Simulation summary

r²SCAN + SOC + Boltzmann transport with a constant mean free path gives Mo2C (Pbcn) (r2SCAN structure, axes a < c < b) (remark: the same calculation in r2SCAN missed its lab check) an apparent carrier density from the size of the mean Hall coefficient at 295 K of 4.67 ×10²² cm⁻³ and a Hall mobility at 295 K per nm of mean free path of 1.22 cm²/(V s).

HSE06 + Boltzmann transport with a constant mean free path gives LuNiSi₂ (Cmcm) (r2SCAN-relaxed structure, a < c < b) (remark: the same calculation in r2SCAN missed its lab check) an apparent carrier density from the size of the mean Hall coefficient at 295 K of 3.41 ×10²² cm⁻³ and a Hall mobility at 295 K per nm of mean free path of 1.27 cm²/(V s).